When B33 nitinol (space group No. 63) is calculated with r2SCAN meta-GGA, the bulk modulus is 168 GPa. When TiNi (B2, Pm-3m) is measured, the bulk modulus is 140 GPa. We ran r2SCAN meta-GGA on orthorhombic praseodymium trihydride (space group No. 59) and found that its bulk modulus is 76 GPa.